Formula & Symmetry & Case & Functional & Remark & Result \\
\hline
a-InGaZnO (In:Ga:Zn = 2:1:2) & - & O atom (of a hydroxyl; neighbours Zn at 2.03 Å (which has 5 O), Zn at 2.10 Å (4 O), In at 2.23 Å (5 O); H at 0.976 Å; 0.98 Å from the defect) at interstitial H (charge +1; as a hydroxyl; nearest metals Zn at 2.5 Å, Zn at 2.6 Å, In at 2.8 Å, Zn at 2.9 Å and Zn at 3.0 Å) & r2SCAN meta-GGA & such values missed their lab check; a learned potential made the glass & C_Q(¹⁷O) -6.07 MHz; η (EFG) 0.33 \\
TiSi2 & Cmcm & F trapped at a vacancy of Ti, F next to 1 Si, host Si displaced off the lattice sites, including the vacancy's formation, F taken from F2 gas, removed Ti referred to the pure element & r2SCAN meta-GGA & not checked against measurements & E$_{sol}$ (no ZPE) 1.53 eV; ZPE-corrected solution energy 1.56 eV \\
H-covered Si$_{0.5}$Ge$_{0.5}$(100) surface (2×1, 1 H on each dimer atom) & - & etch step (*Ge)2(*SiH)Ge(OH) + H2O(g) → (*Ge)(*SiH)Ge(OH)2 + *GeH (H2O breaking the Ge-Ge back bond), periodic slab with a lateral area of 1.22 nm² & transition-state theory on r2SCAN+rVV10 & this method missed its lab check on barriers; one random arrangement of the alloy & log10 reaction rate (s⁻¹ per free site, from gas, 1 Torr, 25 °C) -16.2; log10 reaction rate (s⁻¹ per free site, from gas, 1 Torr, 250 °C) -8.6; log10 reaction rate (s⁻¹ per free site, from gas, 1 Torr, 600 °C) -4.4; common logarithm of the rate coefficient in s⁻¹ for crossing the barrier from the adsorbed state at 25 °C -14.1; common logarithm of the rate coefficient in s⁻¹ for crossing the barrier from the adsorbed state at 250 °C -3.5; common logarithm of the rate coefficient in s⁻¹ for crossing the barrier from the adsorbed state at 600 °C 2.2 \\
SiBrCl$_{3}$/t-WSi$_{2}$(112) (Si-terminated) & - & - & detailed balance with unit sticking on rev-vdW-DF2 & this method missed its lab check on binding energies & log10 of the desorption rate constant in s⁻¹ at 200 °C 12.4; log10 of the desorption rate constant in s⁻¹ at 300 °C 13.0; log10 of the desorption rate constant in s⁻¹ at 400 °C 13.4 \\
tetragonal BaTiO3 & P4mm & C on Ti's site & r2SCAN meta-GGA & the perfect host is probably unstable at 0 K; this charge state isn't settled & distance between C and its nearest neighbor O in the +3 charge state 1.30 angstrom; displacement of C from the lattice site in charge state +3 0.95 angstrom; distance between C and its nearest neighbor O in the 0 charge state 1.29 angstrom; displacement of C from the lattice site in charge state 0 0.93 angstrom \\
B2 NiAl & - & Ag$_{Al}$ defect & RPBE & not checked against measurements & isotropic elastic dipole (positive for lattice expansion) 4.6 eV \\
amorphous In-Ga-Zn oxide (In:Ga:Zn = 1:3:6) & - & In atom (bonded to 6 O at 2.08 to 2.27 Å), defect-free, quenched sample 2 & HSE06 on r2SCAN geometries & such values missed their lab check, which had only other elements; a learned potential made the glass & C_Q (e²qQ/h) of ¹¹⁵In -211 MHz \\
polar dissociation of an isolated ScH$_{3}$ molecule to ScH$_{2}$⁺ and H⁻ by electron impact & - & - & CCSD(T)//ωB97X-D3(BJ) & not checked against measurements; a ground state's spin is unsure & thermochemical threshold E$_{th}$(0 K) 9.09 eV \\
bare Ru(0001) compared with β-Si$_{3}$N$_{4}$(0001) terminated by 6.0 OH and 6.0 NH groups per nm² & - & initial uptake of tricarbonyl(trimethylenemethane)ruthenium after the inhibitor bis(dimethylamino)dimethylsilane (100 Pa; a layer with a one-molecule gap in each cell wherever it stays), precursor supplied at 10 Pa & transition-state theory on r2SCAN+rVV10 (no better than guessing on published processes) & this method missed its lab check on sticking probabilities; first steps on ideal surfaces, not a film's selectivity; the slab has a lower form; this approach missed its lab check on selectivity; uptake on Ru(0001) may be too high & decimal log of the ratio of uptake rates on Ru(0001) and on OH-terminated Si$_{3}$N$_{4}$ at 150 °C 14.5 \\
Ru(Me-amd) adsorbed on Ru(10-15) & - & Me-amd: N,N'-dimethylacetamidinate & optB88-vdW//rev-vdW-DF2 & the same calculation in rev-vdW-DF2 missed its lab check & ΔE$_{f}$ [Ru(s), CH$_{4}$(g), NH$_{3}$(g), H$_{2}$(g) reference] 2.37 eV \\
tetragonal HfSiO$_{4}$ & I4$_{1}$/amd & V$_{Si}$ defect, charge 0, spin 1, about C1 symmetry, nucleus: O with 1 O at 1.21 Å, part of the defect and with the most spin & PBEsol on HSE06 geometries & a lower, rearranged state exists; the state is in doubt & a$_{iso}$(¹⁷O) -20.9 MHz; anisotropic ¹⁷O hyperfine coupling constant b (A∥ = a + 2b) 45.4 MHz; ¹⁷O C$_{Q}$ -8.97 MHz; Voronoi spin population of the atom 0.986 electrons \\
amorphous InGaZnO$_{4}$ generated with a cooling rate of 270 K/ps & - & O atom (bonded to 1 In, 1 Ga and 1 Zn at 1.80 to 2.06 Å), defect-free, melt-quenched sample 1 & HSE06 on r2SCAN geometries & such values missed their lab check; a learned potential made the glass & C_Q(¹⁷O) 5.31 MHz \\
peroxide O-O bond arising from self-trapping of holes (net charge +2) in amorphous In-Ga-Zn-O with [In]:[Ga]:[Zn] = 3:2:1 & - & in the few-Å vicinity of a VBM O atom, initially threefold coordinated (Zn 1.89 Å, Zn 1.95 Å, In 2.00 Å) & HISS & a learned potential made the glass; not checked against measurements, and a related check on crystals missed; a single hole may be bound too weakly; one site in one model; a lower form of another sort isn't counted & effective electron–electron correlation energy U -1.14 eV \\
gaseous AlF3 & - & name: aluminium trifluoride & ωB97X-D3(BJ) & - & stockholder (Hirshfeld) charge on Al 0.86 e; net charge on each F atom from Hirshfeld population analysis -0.29 e \\
wurtzite AlN alloyed with La at 16.7% of the cation sites & - & 0 GPa, one Al$_{40}$La$_{8}$N$_{48}$ quasirandom supercell, spatially uniform +P to −P switching through P6_3/mmc & HSE06 on r2SCAN+rVV10 geometries & - & calculated bandgap (at the transition state) 2.9 eV \\
h-BN-like Al$_{0.67}$Sc$_{0.33}$N with 2.08% Lu substitution on the cation sublattice, layers constrained to be planar & - & cell and ions relaxed to zero stress, single Al$_{31}$Sc$_{16}$LuN$_{48}$ SQS cell & r2SCAN+rVV10 & - & effective coordination number around N 4.6; mean bond length at N sites 2.020 angstrom \\